Relaxed structures from a DFT study of an adlayer of CH3 on Rh(100)

They can include metastable forms and reference structures, such as a clean host or a free molecule. Learned potentials proposed many of the starting structures, and made any amorphous part.

A slab (C14H42Rh80), relaxed in rev-vdW-DF2 with the first 48 atoms held:
136
Lattice="10.7803 0 0 0 10.7803 0 0 0 25" pbc="T T F"
Rh 0 0 6
Rh 2.695 0 6
Rh 5.39 0 6
Rh 8.085 0 6
Rh 0 2.695 6
Rh 2.695 2.695 6
Rh 5.39 2.695 6
Rh 8.085 2.695 6
Rh 0 5.39 6
Rh 2.695 5.39 6
Rh 5.39 5.39 6
Rh 8.085 5.39 6
Rh 0 8.085 6
Rh 2.695 8.085 6
Rh 5.39 8.085 6
Rh 8.085 8.085 6
Rh 1.347 1.347 7.906
Rh 4.043 1.347 7.906
Rh 6.738 1.347 7.906
Rh 9.433 1.347 7.906
Rh 1.347 4.043 7.906
Rh 4.043 4.043 7.906
Rh 6.738 4.043 7.906
Rh 9.433 4.043 7.906
Rh 1.347 6.738 7.906
Rh 4.043 6.738 7.906
Rh 6.738 6.738 7.906
Rh 9.433 6.738 7.906
Rh 1.347 9.433 7.906
Rh 4.043 9.433 7.906
Rh 6.738 9.433 7.906
Rh 9.433 9.433 7.906
Rh 0 0 9.811
Rh 2.695 0 9.811
Rh 5.39 0 9.811
Rh 8.085 0 9.811
Rh 0 2.695 9.811
Rh 2.695 2.695 9.811
Rh 5.39 2.695 9.811
Rh 8.085 2.695 9.811
Rh 0 5.39 9.811
Rh 2.695 5.39 9.811
Rh 5.39 5.39 9.811
Rh 8.085 5.39 9.811
Rh 0 8.085 9.811
Rh 2.695 8.085 9.811
Rh 5.39 8.085 9.811
Rh 8.085 8.085 9.811
Rh 6.726 1.326 11.7
Rh 4.083 1.355 11.74
Rh 9.443 1.355 11.744
Rh 6.722 4.044 11.701
Rh 4.058 4.061 11.717
Rh 6.741 6.743 11.711
Rh 9.437 6.711 11.728
Rh 4.035 6.755 11.721
Rh 1.344 9.44 11.748
Rh 4.04 9.431 11.727
Rh 6.744 9.432 11.719
Rh 9.439 9.45 11.729
Rh 1.339 1.348 11.753
Rh 1.328 4.037 11.76
Rh 9.454 4.023 11.759
Rh 1.343 6.726 11.755
Rh 5.409 0.005 13.529
Rh 2.752 2.709 13.515
Rh 7.93 2.673 13.507
Rh 5.384 5.386 13.518
Rh 8.048 8.071 13.528
Rh 2.753 0.026 13.594
Rh 2.725 5.402 13.612
Rh 8.072 5.359 13.591
Rh 2.664 8.101 13.59
Rh 10.74 8.072 13.561
Rh 0.002 5.398 13.655
Rh 5.389 8.089 13.72
Rh 0.057 10.735 13.679
Rh 8.069 10.754 13.722
Rh 5.269 2.83 13.938
Rh 10.426 2.691 13.987
H 9.445 1.068 14.136
H 1.113 1.683 14.831
H 1.078 3.701 14.801
C 6.819 2.477 15.138
C 1.53 2.699 15.084
C 9.48 8.025 15.249
H 5.566 5.669 15.296
C 5.569 6.81 15.343
H 8.333 8.102 15.341
C 5.54 9.247 15.445
H 5.617 10.36 15.394
C 3.407 0.475 15.547
H 4.378 0.963 15.563
H 6.747 1.489 15.564
C 2.427 8.219 15.637
C 7.932 5.203 15.669
C 2.961 5.29 15.685
C 0.185 5.518 15.748
H 6.515 7.015 15.839
H 9.698 7.113 15.782
H 9.817 8.888 15.811
C 0.373 10.538 15.756
H 7.104 3.202 15.898
H 1.491 7.749 15.948
H 2.394 9.252 15.944
C 8.027 10.704 15.855
H 2.717 1.155 16.038
C 9.873 2.639 16.043
C 4.817 3.046 16.05
H 8.625 4.432 15.978
H 6.936 4.923 16.007
H 3.996 5.322 15.982
H 0.63 6.474 16.005
H 4.743 7.017 16.025
H 6.446 8.953 15.974
H 0.704 9.534 15.989
H 3.733 3.028 16.092
H 2.552 4.36 16.056
H 2.426 6.112 16.133
H 8.19 6.161 16.128
H 3.267 7.718 16.115
H 4.665 9.037 16.058
H 3.473 10.342 16.132
H 1.095 0.453 16.184
H 8.644 0.742 16.215
H 8.797 2.547 16.163
H 1.702 2.719 16.169
H 0.791 4.744 16.21
H 9.969 5.46 16.168
H 8.404 9.761 16.246
H 10.185 10.712 16.215
H 7.034 0.058 16.287
H 5.197 3.996 16.434
H 10.367 1.785 16.507
H 10.227 3.547 16.527
H 5.206 2.243 16.687

A slab (C14H42Rh80), relaxed in rev-vdW-DF2 with the first 48 atoms held:
136
Lattice="10.7803 0 0 0 10.7803 0 0 0 25" pbc="T T F"
Rh 0 0 6
Rh 2.695 0 6
Rh 5.39 0 6
Rh 8.085 0 6
Rh 0 2.695 6
Rh 2.695 2.695 6
Rh 5.39 2.695 6
Rh 8.085 2.695 6
Rh 0 5.39 6
Rh 2.695 5.39 6
Rh 5.39 5.39 6
Rh 8.085 5.39 6
Rh 0 8.085 6
Rh 2.695 8.085 6
Rh 5.39 8.085 6
Rh 8.085 8.085 6
Rh 1.347 1.347 7.906
Rh 4.043 1.347 7.906
Rh 6.738 1.347 7.906
Rh 9.433 1.347 7.906
Rh 1.347 4.043 7.906
Rh 4.043 4.043 7.906
Rh 6.738 4.043 7.906
Rh 9.433 4.043 7.906
Rh 1.347 6.738 7.906
Rh 4.043 6.738 7.906
Rh 6.738 6.738 7.906
Rh 9.433 6.738 7.906
Rh 1.347 9.433 7.906
Rh 4.043 9.433 7.906
Rh 6.738 9.433 7.906
Rh 9.433 9.433 7.906
Rh 0 0 9.811
Rh 2.695 0 9.811
Rh 5.39 0 9.811
Rh 8.085 0 9.811
Rh 0 2.695 9.811
Rh 2.695 2.695 9.811
Rh 5.39 2.695 9.811
Rh 8.085 2.695 9.811
Rh 0 5.39 9.811
Rh 2.695 5.39 9.811
Rh 5.39 5.39 9.811
Rh 8.085 5.39 9.811
Rh 0 8.085 9.811
Rh 2.695 8.085 9.811
Rh 5.39 8.085 9.811
Rh 8.085 8.085 9.811
Rh 1.353 1.335 11.738
Rh 4.042 1.348 11.726
Rh 9.435 1.343 11.72
Rh 6.742 1.36 11.722
Rh 1.341 4.038 11.711
Rh 4.037 4.039 11.715
Rh 9.428 4.068 11.739
Rh 1.352 6.749 11.714
Rh 4.051 6.725 11.74
Rh 1.354 9.446 11.745
Rh 4.042 9.432 11.741
Rh 6.72 9.425 11.737
Rh 9.422 9.439 11.73
Rh 6.774 4.075 11.757
Rh 6.753 6.718 11.766
Rh 9.415 6.729 11.755
Rh 8.141 2.687 13.547
Rh 2.759 0.013 13.623
Rh 5.414 0.023 13.581
Rh 8.088 0 13.582
Rh 10.746 0.003 13.608
Rh 0.037 2.693 13.574
Rh 2.723 2.698 13.554
Rh 5.408 2.733 13.55
Rh 0.003 5.4 13.552
Rh 2.662 5.384 13.603
Rh 5.328 5.388 13.57
Rh 5.354 8.047 13.607
Rh 2.664 8.092 13.588
Rh 8.078 8.104 13.576
Rh 10.751 8.084 13.553
C 1.205 2.625 15.34
H 9.055 5.637 15.278
C 6.48 0.206 15.385
H 2.334 2.507 15.427
C 5.457 3.664 15.418
C 1.509 8.217 15.355
H 0.383 8.326 15.433
H 7.6 0.142 15.513
H 5.593 4.78 15.526
C 10.129 5.565 15.511
C 8.511 2.879 15.578
C 8.115 7.933 15.636
C 3.289 0.181 15.656
C 2.719 5.302 15.688
C 5.033 7.783 15.656
C 10.274 10.68 15.656
H 6.191 1.17 15.816
H 9.568 2.805 15.847
H 8.107 3.903 15.761
H 1.869 9.12 15.85
H 3.912 1.051 15.892
H 0.841 1.742 15.866
H 4.522 3.42 15.932
H 1.002 3.537 15.904
H 7.581 6.999 15.874
H 1.754 7.325 15.932
H 3.984 7.923 15.935
H 9.645 9.826 15.919
H 9.794 0.82 16.002
H 6.296 3.233 15.964
H 3.035 4.318 16.033
H 10.451 4.622 15.991
H 10.54 6.448 16
H 5.364 6.787 15.981
H 9.143 7.879 16.005
H 3.786 10.051 16.008
H 6.075 10.164 15.982
H 7.941 2.135 16.145
H 1.715 5.5 16.076
H 3.423 6.052 16.058
H 7.607 8.779 16.11
H 2.318 0.296 16.158
H 5.647 8.528 16.169
H 0.467 10.563 16.152
Rh 8.921 4.836 17.503
H 6.625 5.777 18.121
H 6.614 3.986 18.329
H 9.27 7.209 18.411
H 8.973 2.429 18.454
H 10.618 3.169 18.46
C 7.183 4.911 18.521
H 0.012 6.253 18.572
C 9.552 3.337 18.691
C 9.698 6.238 18.719
H 7.319 5.041 19.605
H 9.441 3.584 19.756
H 9.476 6.066 19.781

A slab (C16H48Rh80), relaxed in rev-vdW-DF2 with the first 48 atoms held:
144
Lattice="10.7803 0 0 0 10.7803 0 0 0 25" pbc="T T F"
Rh 0 0 6
Rh 2.695 0 6
Rh 5.39 0 6
Rh 8.085 0 6
Rh 0 2.695 6
Rh 2.695 2.695 6
Rh 5.39 2.695 6
Rh 8.085 2.695 6
Rh 0 5.39 6
Rh 2.695 5.39 6
Rh 5.39 5.39 6
Rh 8.085 5.39 6
Rh 0 8.085 6
Rh 2.695 8.085 6
Rh 5.39 8.085 6
Rh 8.085 8.085 6
Rh 1.347 1.347 7.906
Rh 4.043 1.347 7.906
Rh 6.738 1.347 7.906
Rh 9.433 1.347 7.906
Rh 1.347 4.043 7.906
Rh 4.043 4.043 7.906
Rh 6.738 4.043 7.906
Rh 9.433 4.043 7.906
Rh 1.347 6.738 7.906
Rh 4.043 6.738 7.906
Rh 6.738 6.738 7.906
Rh 9.433 6.738 7.906
Rh 1.347 9.433 7.906
Rh 4.043 9.433 7.906
Rh 6.738 9.433 7.906
Rh 9.433 9.433 7.906
Rh 0 0 9.811
Rh 2.695 0 9.811
Rh 5.39 0 9.811
Rh 8.085 0 9.811
Rh 0 2.695 9.811
Rh 2.695 2.695 9.811
Rh 5.39 2.695 9.811
Rh 8.085 2.695 9.811
Rh 0 5.39 9.811
Rh 2.695 5.39 9.811
Rh 5.39 5.39 9.811
Rh 8.085 5.39 9.811
Rh 0 8.085 9.811
Rh 2.695 8.085 9.811
Rh 5.39 8.085 9.811
Rh 8.085 8.085 9.811
Rh 4.046 1.31 11.705
Rh 1.332 1.377 11.686
Rh 9.405 1.379 11.743
Rh 6.741 4.005 11.705
Rh 1.32 4.074 11.743
Rh 4.027 4.072 11.686
Rh 9.436 6.7 11.705
Rh 4.015 6.769 11.743
Rh 6.723 6.767 11.686
Rh 1.351 9.395 11.705
Rh 6.71 9.464 11.743
Rh 9.418 9.462 11.686
Rh 6.724 1.317 11.766
Rh 9.42 4.012 11.766
Rh 1.334 6.708 11.766
Rh 4.029 9.403 11.766
Rh 0.052 0.016 13.447
Rh 2.748 2.711 13.447
Rh 5.442 5.406 13.447
Rh 8.137 8.101 13.447
Rh 2.626 0.004 13.591
Rh 5.321 2.699 13.591
Rh 8.017 5.394 13.591
Rh 10.712 8.089 13.591
Rh 5.198 0.03 13.692
Rh 7.893 2.725 13.692
Rh 10.589 5.42 13.692
Rh 2.503 8.115 13.692
H 1.189 2.05 14.237
H 3.884 4.745 14.238
H 6.58 7.44 14.238
H 9.274 10.135 14.237
H 8.594 1.203 14.716
Rh 10.217 2.322 14.669
H 0.51 3.898 14.715
Rh 2.132 5.017 14.67
H 3.206 6.593 14.714
Rh 4.827 7.712 14.669
H 5.899 9.287 14.715
Rh 7.522 10.408 14.669
C 9.49 0.374 14.932
C 1.405 3.069 14.932
C 4.1 5.764 14.932
C 6.795 8.459 14.932
C 2.092 0.245 15.607
C 4.788 2.94 15.607
C 7.484 5.636 15.607
C 10.178 8.331 15.607
H 1.035 0.035 15.786
C 4.939 0.152 15.78
H 3.73 2.729 15.786
C 7.634 2.848 15.779
H 6.426 5.427 15.786
C 10.331 5.543 15.78
H 9.121 8.12 15.786
C 2.245 8.237 15.78
H 2.318 1.258 15.935
H 5.013 3.953 15.935
H 7.71 6.649 15.935
H 10.404 9.344 15.935
H 9.747 0.126 15.957
H 4.131 0.832 15.977
H 1.662 2.82 15.957
H 6.826 3.529 15.976
H 4.358 5.516 15.957
H 9.523 6.223 15.977
H 7.052 8.211 15.957
H 1.436 8.917 15.976
H 7.401 1.864 16.189
H 5.392 2.261 16.192
H 10.098 4.558 16.189
H 8.087 4.957 16.193
H 2.012 7.253 16.188
H 0.002 7.651 16.192
H 4.707 9.948 16.188
H 2.696 10.346 16.192
H 5.843 0.533 16.256
H 8.538 3.23 16.256
H 0.454 5.924 16.256
H 3.148 8.619 16.256
C 10.417 2.143 16.785
C 2.333 4.837 16.786
C 5.027 7.533 16.786
C 7.722 10.228 16.785
H 0.486 1.494 17.028
H 3.184 4.19 17.028
H 5.878 6.886 17.028
H 8.573 9.581 17.028
H 7.878 0.432 17.246
H 9.499 1.709 17.193
H 10.574 3.126 17.246
H 1.416 4.402 17.193
H 2.488 5.821 17.246
H 4.11 7.097 17.193
H 5.183 8.517 17.247
H 6.805 9.792 17.193

A slab (C16H48Rh80), relaxed in rev-vdW-DF2 with the first 48 atoms held:
144
Lattice="10.7803 0 0 0 10.7803 0 0 0 25" pbc="T T F"
Rh 0 0 6
Rh 2.695 0 6
Rh 5.39 0 6
Rh 8.085 0 6
Rh 0 2.695 6
Rh 2.695 2.695 6
Rh 5.39 2.695 6
Rh 8.085 2.695 6
Rh 0 5.39 6
Rh 2.695 5.39 6
Rh 5.39 5.39 6
Rh 8.085 5.39 6
Rh 0 8.085 6
Rh 2.695 8.085 6
Rh 5.39 8.085 6
Rh 8.085 8.085 6
Rh 1.347 1.347 7.906
Rh 4.043 1.347 7.906
Rh 6.738 1.347 7.906
Rh 9.433 1.347 7.906
Rh 1.347 4.043 7.906
Rh 4.043 4.043 7.906
Rh 6.738 4.043 7.906
Rh 9.433 4.043 7.906
Rh 1.347 6.738 7.906
Rh 4.043 6.738 7.906
Rh 6.738 6.738 7.906
Rh 9.433 6.738 7.906
Rh 1.347 9.433 7.906
Rh 4.043 9.433 7.906
Rh 6.738 9.433 7.906
Rh 9.433 9.433 7.906
Rh 0 0 9.811
Rh 2.695 0 9.811
Rh 5.39 0 9.811
Rh 8.085 0 9.811
Rh 0 2.695 9.811
Rh 2.695 2.695 9.811
Rh 5.39 2.695 9.811
Rh 8.085 2.695 9.811
Rh 0 5.39 9.811
Rh 2.695 5.39 9.811
Rh 5.39 5.39 9.811
Rh 8.085 5.39 9.811
Rh 0 8.085 9.811
Rh 2.695 8.085 9.811
Rh 5.39 8.085 9.811
Rh 8.085 8.085 9.811
Rh 4.048 1.346 11.704
Rh 6.743 1.32 11.733
Rh 1.349 1.393 11.711
Rh 9.409 1.372 11.698
Rh 6.729 4.028 11.74
Rh 1.354 6.745 11.708
Rh 4.043 6.731 11.728
Rh 6.759 6.696 11.728
Rh 6.711 9.423 11.71
Rh 1.397 9.458 11.707
Rh 9.417 9.461 11.672
Rh 4.007 4 11.78
Rh 1.333 4.057 11.778
Rh 9.442 4.069 11.756
Rh 9.458 6.709 11.758
Rh 4.017 9.386 11.759
Rh 10.758 0.03 13.462
Rh 2.714 0.056 13.497
Rh 8.088 2.587 13.484
Rh 2.711 5.477 13.536
Rh 0.014 8.127 13.494
Rh 8.092 8.15 13.453
Rh 5.367 10.725 13.533
Rh 5.388 2.618 13.617
Rh 10.766 2.643 13.644
Rh 5.36 5.323 13.571
Rh 5.376 8.046 13.675
Rh 8.127 0.006 13.939
Rh 0.099 5.43 14.027
H 6.595 6.724 13.989
Rh 2.715 2.776 14.131
H 1.306 3.934 14.137
Rh 7.975 5.545 14.052
Rh 2.78 8.158 14.16
H 9.439 5.234 14.738
H 7.108 3.373 14.896
H 9.058 3.429 14.995
H 1.039 8.966 14.953
C 10.587 7.084 15.136
C 8.079 9.174 15.134
C 8.067 3.883 15.215
C 2.669 6.476 15.246
C 0.302 9.822 15.185
H 2.723 10.774 15.21
C 2.551 1.153 15.406
C 5.037 10.366 15.531
C 5.239 4.916 15.586
H 9.626 7.225 15.602
H 6.329 1.331 15.745
C 5.719 2.208 15.67
C 10.583 2.167 15.695
H 4.542 4.113 15.65
H 7.156 9.06 15.677
H 4.394 9.524 15.698
H 10.638 1.096 15.826
H 3.562 6.253 15.813
H 0.592 7.349 15.835
C 5.531 7.727 15.755
H 8.912 8.949 15.803
H 10.261 9.501 15.817
H 0.977 10.4 15.814
H 1.572 1.181 15.864
H 1.812 6.328 15.889
H 6.206 6.919 15.899
H 4.598 0.46 15.96
C 8.253 0.504 16.039
H 6.2 4.621 15.963
H 6.016 10.234 15.975
H 8.171 1.588 16.091
H 4.727 2.036 16.055
H 4.544 7.466 16.092
H 3.277 1.22 16.219
H 9.672 2.482 16.193
H 0.624 2.674 16.17
C 2.793 3.43 16.208
C 0.112 5 16.18
H 4.911 5.755 16.183
C 8.017 6.158 16.168
H 7.975 7.245 16.229
H 6.154 2.995 16.276
H 7.994 3.869 16.311
H 1.057 4.505 16.305
H 2.771 4.516 16.254
H 10.08 4.331 16.445
C 2.577 8.605 16.372
H 5.849 8.572 16.353
H 9.207 0.192 16.466
H 2.704 9.677 16.555
H 7.457 0.072 16.655
H 3.698 3.091 16.715
H 7.173 5.742 16.72
H 8.918 5.805 16.66
H 1.974 3.013 16.801
H 1.594 8.324 16.767
H 0.078 5.858 16.858
H 3.326 8.078 16.971

A slab (C16H48Rh80), relaxed in rev-vdW-DF2 with the first 48 atoms held:
144
Lattice="10.7803 0 0 0 10.7803 0 0 0 25" pbc="T T F"
Rh 0 0 6
Rh 2.695 0 6
Rh 5.39 0 6
Rh 8.085 0 6
Rh 0 2.695 6
Rh 2.695 2.695 6
Rh 5.39 2.695 6
Rh 8.085 2.695 6
Rh 0 5.39 6
Rh 2.695 5.39 6
Rh 5.39 5.39 6
Rh 8.085 5.39 6
Rh 0 8.085 6
Rh 2.695 8.085 6
Rh 5.39 8.085 6
Rh 8.085 8.085 6
Rh 1.347 1.347 7.906
Rh 4.043 1.347 7.906
Rh 6.738 1.347 7.906
Rh 9.433 1.347 7.906
Rh 1.347 4.043 7.906
Rh 4.043 4.043 7.906
Rh 6.738 4.043 7.906
Rh 9.433 4.043 7.906
Rh 1.347 6.738 7.906
Rh 4.043 6.738 7.906
Rh 6.738 6.738 7.906
Rh 9.433 6.738 7.906
Rh 1.347 9.433 7.906
Rh 4.043 9.433 7.906
Rh 6.738 9.433 7.906
Rh 9.433 9.433 7.906
Rh 0 0 9.811
Rh 2.695 0 9.811
Rh 5.39 0 9.811
Rh 8.085 0 9.811
Rh 0 2.695 9.811
Rh 2.695 2.695 9.811
Rh 5.39 2.695 9.811
Rh 8.085 2.695 9.811
Rh 0 5.39 9.811
Rh 2.695 5.39 9.811
Rh 5.39 5.39 9.811
Rh 8.085 5.39 9.811
Rh 0 8.085 9.811
Rh 2.695 8.085 9.811
Rh 5.39 8.085 9.811
Rh 8.085 8.085 9.811
Rh 1.331 1.352 11.714
Rh 4.052 1.35 11.696
Rh 6.722 4.047 11.714
Rh 9.442 4.045 11.697
Rh 1.331 6.742 11.714
Rh 4.052 6.74 11.696
Rh 6.722 9.437 11.714
Rh 9.442 9.435 11.696
Rh 6.76 1.332 11.75
Rh 9.389 1.324 11.769
Rh 1.37 4.027 11.751
Rh 3.999 4.018 11.769
Rh 6.76 6.722 11.75
Rh 9.389 6.713 11.769
Rh 1.37 9.417 11.751
Rh 3.999 9.409 11.769
Rh 2.713 0.087 13.505
Rh 10.773 2.661 13.536
Rh 8.102 2.781 13.505
Rh 5.382 5.356 13.536
Rh 2.713 5.477 13.505
Rh 10.772 8.051 13.536
Rh 8.102 8.171 13.505
Rh 5.382 10.746 13.536
Rh 5.37 2.643 13.58
Rh 10.76 5.339 13.58
Rh 5.37 8.034 13.58
Rh 10.76 10.729 13.579
Rh 8.068 0.153 14.106
Rh 2.678 2.849 14.106
Rh 8.068 5.544 14.106
Rh 2.678 8.24 14.106
H 2.3 0.03 15.138
H 7.692 2.725 15.138
H 2.298 5.421 15.137
H 7.69 8.114 15.137
C 2.407 1.227 15.307
C 7.796 3.922 15.306
C 2.406 6.617 15.307
C 7.796 9.311 15.306
H 9.819 1.268 15.525
C 10.286 2.229 15.49
H 4.429 3.96 15.523
C 4.895 4.923 15.488
H 9.82 6.657 15.526
C 10.286 7.619 15.49
H 4.433 9.35 15.526
C 4.897 10.313 15.49
C 5.51 2.16 15.609
C 0.119 4.857 15.609
C 5.509 7.55 15.609
C 0.119 10.246 15.609
H 6.175 1.324 15.682
H 1.409 1.375 15.661
H 0.783 4.019 15.682
H 6.798 4.069 15.659
H 6.173 6.711 15.681
H 1.409 6.766 15.661
H 0.784 9.41 15.681
H 6.798 9.459 15.659
H 4.194 0.261 15.834
H 9.587 2.96 15.834
H 4.194 5.652 15.832
H 9.585 8.349 15.833
H 4.525 1.894 15.947
H 9.914 4.593 15.948
H 4.524 7.285 15.947
H 9.915 9.98 15.947
H 0.481 0.272 16.238
H 3.071 1.194 16.176
H 0.352 2.289 16.17
H 5.871 2.966 16.238
H 8.458 3.888 16.177
H 5.741 4.982 16.169
H 0.481 5.662 16.239
H 3.07 6.583 16.177
H 0.352 7.68 16.171
H 5.872 8.354 16.239
H 8.458 9.277 16.177
H 5.743 10.375 16.171
C 8.018 0.715 16.318
C 2.627 3.411 16.318
C 8.016 6.106 16.318
C 2.627 8.802 16.318
H 7.981 1.788 16.511
H 2.59 4.484 16.511
H 7.98 7.179 16.511
H 2.592 9.875 16.511
H 7.156 0.258 16.816
H 8.916 0.327 16.805
H 1.765 2.954 16.816
H 3.526 3.024 16.805
H 7.154 5.649 16.815
H 8.915 5.717 16.805
H 1.765 8.346 16.815
H 3.525 8.413 16.805
